PBEsol run on CuAgB2C8N8 (F-43m) (remark: doubtful: the cell and its end members may not have kept one structure) finished: formation energy referenced to the P-43m phases of CuBC4N4 and AgBC4N4 = 21.12 meV atom⁻¹